Within PBEsol on HSE06 geometries, an yttrium atom occupying a hafnium lattice site paired with hydrogen in an interstitial position in HfO2 (hafnium oxide) in #29 (charge +1, spin 1/2, about C1 symmetry, nucleus: Hf with 7 O at 2.09 to 2.25 Å, 2.1 Å from the atom with the most spin) (remark: the electron may be partly the host's own; the isotropic part lacks core polarization) is found to have an isotropic component of the ¹⁷⁷Hf hyperfine tensor of -13.7 MHz and a dipolar ¹⁷⁷Hf hyperfine coupling constant T (A∥ = a_iso + 2T) of -0.38 MHz.
Within DFT (r2SCAN), an O atom (of a hydroxyl; neighbours In at 2.18 Å (which has 6 O), In at 2.20 Å (6 O), In at 2.24 Å (6 O); H at 1.022 Å; 1.02 Å from the defect) at interstitial H (charge +1; as a hydroxyl; nearest metals In at 2.4 Å, In at 2.4 Å, In at 2.8 Å, In at 2.9 Å and In at 2.9 Å) in amorphous In-Ga oxide (In:Ga = 3:1) (remark: such values missed their lab check; a learned potential made the glass; the sign means little, as η is near 1) is found to have a ¹⁷O quadrupole coupling constant (C_Q) of -3.54 MHz and a quadrupolar asymmetry parameter η_Q of 0.90.
A C atom (bonded to 3 H and C) of intact adsorbed BuNH2 on clean W(110) (θ = 0.88 nm⁻²) was studied in PBEsol ΔSCF on r2SCAN+rVV10 geometries (remark: its lab check passed, but had no case like this; the hole is probably overscreened in this small cell), where its C 1s binding energy (referenced to the Fermi level, calibrated to one measured line) equals 284.78 eV.
An O atom (bonded to 3 In at 2.07 to 2.16 Å) in a-InGaZnO (In:Ga:Zn = 5:1:6) (sample 6, generated by quenching, no defect introduced) was studied in r2SCAN with semicore states (remark: such values missed their lab check; a learned potential made the glass), where its ¹⁷O quadrupole coupling constant (C_Q) equals 2.78 MHz.
Within PBEsol (partly with r2SCAN force constants) + T-matrix and Boltzmann transport, a palladium atom occupying a carbon lattice site in 4H-silicon carbide in #186 (4H phase, 1×10²⁰ cm⁻³ neutral defects on C h sites) (remark: the same calculation in r2SCAN missed its lab check; from a small supercell, whose images affect the defect strongly) is found to have an average phonon-defect scattering rate at 2 THz due to the mass difference only of 1.2 ns⁻¹, an average phonon-defect scattering rate at 3 THz due to the mass difference only of 9.4 ns⁻¹, an average phonon-defect scattering rate at 4 THz due to the mass difference only of 66 ns⁻¹, an average phonon-defect scattering rate at 6 THz due to the mass difference only of 260 ns⁻¹, an average phonon-defect scattering rate at 8 THz due to the mass difference only of 74 ns⁻¹ and an average phonon-defect scattering rate at 12 THz due to the mass difference only of 80 ns⁻¹.
Within r2SCAN on r2SCAN+rVV10 geometries, a freestanding Hf0.5Zr0.5O2 membrane with (211) faces and 5 cation layers, derived from the antipolar orthorhombic Pbca polymorph (orientation given for a 10.0 Å × 5.2 Å × 5.1 Å cell, alternating hafnium and zirconium planes, biaxial strain ε = +1.5%, bare surfaces) (remark: not checked against measurements; it may have no barrier to the lower form; only metastable) is found to have a surface energy σ (mean of both faces, relative to the equally strained crystal) of 1.4 J/m2, a relative energy (unstrained monoclinic P21/c bulk taken as zero) of 452.6 meV per cation and a size of the vacuum-level shift from one face to the other of 0.05 eV.
Within (RPA+rSE)@PBEsol//r2SCAN+rVV10, the reaction OH(surface) + HBr(g) → Br(surface) + H2O(g) on hydroxylated monoclinic ZrO2(001) surface bearing 7.5 bridging OH/nm², after 7.5 OH/nm² were substituted by Br (1.07 nm² surface cell) (remark: not checked against measurements; rSE may overbind here) is found to have a mean reaction energy between zero coverage and this coverage of 0.08 eV.
Within B2GP-PLYP-D3(BJ)//ωB97X-D3(BJ), the gas-phase ion-pair formation e⁻ + RhCp(CO)(thf) → RhCp(thf)⁻ (as loosely held pieces) + CO⁺ + e⁻ (thf: tetrahydrofuran) (remark: not checked against measurements; a ground state's spin is unsure) is found to have a thermodynamic threshold (T = 0 K) of 16.53 eV.
Within TASK, interstitial H near the HfSiO4/Si(001) interface (HfSiO4/Si(001) interface 1 (upper Si face), 0.2 Å into the a-HfSiO4, bound to 1 Si in the +1 charge state and 1 Si in the -1 state) (remark: one site in one model; a metastable level in HSE06; its rebonding leaves an atom further out short of a bond; its depth differs with its charge; the same calculation in HSE06 missed its lab check) is found to have a (0/-1) charge transition level above the Si VBM of 0.36 eV.
Within r2SCAN on HSE06 geometries, a germanium atom occupying a silicon lattice site paired with a hafnium atom occupying a silicon lattice site in alpha-quartz silica in #154 (charge -1, spin 1/2, about C1 symmetry, nucleus: O with 1 Si at 1.61 Å, 1 Ge at 1.96 Å and 1 Hf at 2.55 Å, 1.96 Å from the atom with the most spin) (remark: a lower, rearranged state exists; in a test radical the isotropic part was over 25% off the all-electron value) is found to have an isotropic ¹⁷O hyperfine constant A_iso of -138 MHz and a ¹⁷O dipolar hyperfine coupling T (A∥ = a_iso + 2T) of -24.9 MHz.
Within DD-PBE0 on HSE06 geometries, a nitrogen atom occupying an oxygen lattice site paired with a nitrogen atom occupying an oxygen lattice site in cubic yttrium oxide (charge +1, spin 1/2, about C2 symmetry, nucleus: O with 4 Y at 2.25 to 2.32 Å, 3.56 Å from the atom with the most spin, mean of 2 alike) is found to have an isotropic ¹⁷O hyperfine constant A_iso of -0.23 MHz, a ¹⁷O dipolar hyperfine coupling T (A∥ = a_iso + 2T) of 0.37 MHz, an e²qQ/h for ¹⁷O of -0.60 MHz and a Voronoi spin population of the atom of 0.002 electrons.
A substitutional tungsten impurity in cubic diamond (carbon) (total magnetic moment 1 μB for q = +1 and 2 μB for q = 0) was studied in HISS (remark: such values missed their lab check), where its ΔE_rel at q = +1, initial geometry q = 0 equals 0.07 eV, its Huang–Rhys factor S for relaxation in charge state +1 from the geometry of charge state 0 equals 0.93, its energy of the effective phonon mode at charge +1, 1D configuration coordinate for the +1/0 transition equals 73 meV, its ΔE_rel at q = 0, initial geometry q = +1 equals 0.08 eV, its Huang–Rhys factor S for relaxation in charge state 0 from the geometry of charge state +1 equals 1.0 and its energy of the effective phonon mode at charge 0, 1D configuration coordinate for the +1/0 transition equals 81 meV.